Simulation summary

Q: What does BLYP give for the (100) tetragonal MgBaGe surface [P4/nmm, no. 129] (11.6 Å film) (remark: doubtful)?
A: The electronic density of states near the Fermi level (within about 0.2 eV) is 0.279 states/eV per atom.

Q: What does LDA give for the (11-20) trigonal NbTaTiC3 surface [P3m1, no. 156] (4.6 Å film)?
A: The electronic density of states near the Fermi level (within about 0.2 eV) is 0.604 states/eV per atom.

Task: estimate the r2SCAN result for the (010) surface of Cu3Al [P21/m] (6.7 Å film) (remark: doubtful).
Answer: electronic density of states near the Fermi level (within about 0.2 eV) 0.307 states/eV per atom

Q: What does PBE give for the (010) orthorhombic PtTiGe2 surface [Pmc2_1, no. 26] (6.5 Å film)?
A: The electronic density of states near the Fermi level (within about 0.2 eV) is 0.713 states/eV per atom.

Task: estimate the r2SCAN result for the (001) alpha-trititanium pentoxide surface (14.6 Å film).
Answer: electronic density of states near the Fermi level (within about 0.2 eV) 0.453 states/eV per atom

Q: What does r2SCAN give for a (001) film of titanium disilicide (about 7 Å thick, with Mo for the outermost Si)?
A: The electronic density of states near the Fermi level (within about 0.2 eV) is 0.671 states/eV per atom.

Task: estimate the r2SCAN result for the (110) cubic NiMoSi surface [F-43m, no. 216] (4.0 Å film) (remark: doubtful).
Answer: electronic density of states near the Fermi level (within about 0.2 eV) 0.559 states/eV per atom

Task: estimate the rev-vdW-DF2 result for orthorhombic Sn2CuAu [Pnnm, no. 58].
Answer: electronic density of states near the Fermi level (within about 0.2 eV) 0.321 states/eV per atom